Computed values

Zn₃InAlO₆ (zinc indium aluminum oxide) (R3m), neutral point defect V_O (site 3 of 6), cell size N_atoms = 33 by HSE06@PBE -> computed largest gap near E_F 1.495 eV, computed E_gap (HOMO-LUMO) 1.495 eV
TaNbO5 (Pmm2), N substituting for O (site 3 of 6), 10% N by RPBE -> computed largest gap near E_F 0.333 eV, computed E_gap (HOMO-LUMO) 0.000 eV